Compound  System  Theory  Remark  ¹⁷O C_Q [MHz]
InGaZnO4 (amorphous, quench rate = 3 K/ps)  O atom (bonded to 1 In and 2 Ga; to 2 In and 2 Ga without the defect; 2.63 Å from the defect) at an O vacancy (charge +2; the missing O was bonded to 3 In; nearest metals In at 2.3 Å, In at 2.6 Å, In at 2.7 Å, Ga at 2.8 Å and Ga at 3.1 Å)  LAK on r2SCAN geometries  such values missed their lab check; a learned potential made the glass  3.72
amorphous InGaZnO_x (In/Ga/Zn molar ratio 3/1/1)  O atom (bonded to 2 In and 2 Ga at 1.93 to 2.27 Å), undefected host, quenched structure no. 1  r2SCAN with semicore states  such values missed their lab check; a learned potential made the glass  2.62
amorphous Ga-Zn oxide (Ga:Zn = 2:1)  O atom (bonded to 2 Ga and 1 Zn at 1.79 to 2.08 Å), defect-free, quenched sample 1  r2SCAN with semicore states  such values missed their lab check; a learned potential made the glass; the sign means little, as η is near 1  -3.87
amorphous In-Ga-Zn oxide (In:Ga:Zn = 4:2:3)  O atom (bonded to 1 In, 1 Ga and 2 Zn; 3.29 Å from the defect) at an O vacancy (charge 0; the missing O was bonded to 3 In and 1 Zn; nearest metals Zn at 1.8 Å, In at 2.1 Å, In at 2.6 Å, In at 2.7 Å and Ga at 3.1 Å)  LAK on r2SCAN geometries  such values missed their lab check; a learned potential made the glass  -3.89
amorphous InGaZnO_x (In/Ga/Zn molar ratio 2/1/3)  O atom (bonded to 3 In and 1 Zn at 1.98 to 2.25 Å), undefected host, quenched structure no. 1  r2SCAN with semicore states  such values missed their lab check; a learned potential made the glass  3.08
amorphous In-Ga-Zn oxide (In:Ga:Zn = 3:1:2)  O atom (bonded to 4 In; 3.61 Å from the defect) at interstitial H (charge -1; as a hydroxyl; nearest metals In at 2.4 Å, In at 2.5 Å, Ga at 2.6 Å, Zn at 2.7 Å and Zn at 2.8 Å)  HSE06 on r2SCAN geometries  such values missed their lab check; a learned potential made the glass; metals trap two of the electrons, and in HSE06 such forms are almost never as stable as charge +1  -0.97
amorphous InGaZnO_x (In/Ga/Zn molar ratio 1/3/2)  O atom (bonded to 4 Zn at 1.93 to 2.05 Å), undefected host, quenched structure no. 2  HSE06 on r2SCAN geometries  such values missed their lab check; a learned potential made the glass  -2.08
amorphous In2O3  O atom (bonded to 4 In at 2.14 to 2.31 Å), undefected host, quenched structure no. 3  r2SCAN with semicore states  such values missed their lab check; a learned potential made the glass  5.52